Simulation summary

Compound  Symmetry  Case  Method  Remark  Result
CuAu-ordered GaAlAs₂  P4̄m2, tetragonal  Zn substitutional on Ga (ZnGa), chemically ordered alloy  r²SCAN with HSE06 band edges  this method missed its lab check  most positive thermodynamically stable charge state 0.00 e; lowest stable defect charge state -1 e
β-silicon nitride  -  interstitial As atom (Asᵢ)  DD-RSH-CAM  a lower state may be missing; a further charge may be stable; the carriers may be the host's own; a charge may not be stable; this method missed its lab check  most positive thermodynamically stable charge state 3 e